{"formula": "Ba3Sn2(BO3)3Br", "sg": "#20", "case": "(110)-oriented surface", "xc": "band alignment in G0W0 (on r2SCAN's bands)", "IP (G0W0, most stable surface) [eV]": 6.73, "EA (G0W0) [eV]": 2.07}
{"formula": "K4Na14Ba9O18", "sg": "#99", "case": "(100)-oriented surface", "xc": "band alignment in G0W0 (on r2SCAN's bands)", "remark": "a learned potential puts a cut that couldn't be used 0.38 J/m² lower", "IP (G0W0, most stable surface) [eV]": 4.12, "EA (G0W0) [eV]": 0.22}
{"formula": "BaSrSi2N4", "sg": "#57", "case": "(100)-oriented surface", "xc": "band alignment in G0W0 (on r2SCAN's bands)", "IP (G0W0, most stable surface) [eV]": 2.32, "EA (G0W0) [eV]": -2.23}
{"formula": "tetragonal SrWO4", "case": "(001)-oriented surface", "xc": "band alignment in G0W0 (on r2SCAN's bands)", "IP (G0W0, most stable surface) [eV]": 8.84, "G0W0 electron affinity of the most stable surface [eV]": 1.79}
{"formula": "thenardite (Na2SO4)", "sg": "Fddd", "case": "(111) surface", "xc": "band alignment in G0W0 (on r2SCAN's bands)", "remark": "about 2.1 eV more on a face of like energy", "IP (G0W0, most stable surface) [eV]": 7.72, "EA (G0W0) [eV]": -1.62}
{"formula": "Sr3O2(OH)2", "sg": "R-3m", "case": "(0001) surface", "xc": "band alignment in G0W0 (on r2SCAN's bands)", "IP (G0W0, most stable surface) [eV]": 5.86, "EA (G0W0) [eV]": -0.29}
{"formula": "NaSi3BO8", "sg": "#4", "case": "(001)-oriented surface", "xc": "band alignment in G0W0 (on r2SCAN's bands)", "IP (G0W0, most stable surface) [eV]": 10.20, "EA (G0W0) [eV]": 0.94}
{"formula": "scheelite-type SrMoO4", "case": "(001)-oriented surface", "xc": "band alignment in G0W0 (on r2SCAN's bands)", "IP (G0W0, most stable surface) [eV]": 8.65, "G0W0 electron affinity of the most stable surface [eV]": 2.45}
{"formula": "Ge9Se16F4", "sg": "#82", "case": "(001)-oriented surface", "xc": "band alignment in G0W0 (on r2SCAN's bands)", "IP (G0W0, most stable surface) [eV]": 8.27, "EA (G0W0) [eV]": 5.31}
{"formula": "CaY2O4", "sg": "#62", "case": "(001)-oriented surface", "xc": "G₀W₀@r2SCAN, with the vacuum from r2SCAN", "IP (G0W0, most stable surface) [eV]": 7.33, "G0W0 electron affinity of the most stable surface [eV]": 1.18}
{"formula": "Ba3AlHO4", "sg": "#140", "case": "(112)-oriented surface", "xc": "band alignment in G0W0 (on r2SCAN's bands)", "remark": "about 2.1 eV more on a face of like energy", "IP (G0W0, most stable surface) [eV]": 4.11, "EA (G0W0) [eV]": -1.77}
{"formula": "KAl5O2N4", "sg": "#119", "case": "(001)-oriented surface", "xc": "band alignment in G0W0 (on r2SCAN's bands)", "IP (G0W0, most stable surface) [eV]": 2.46, "EA (G0W0) [eV]": -3.64}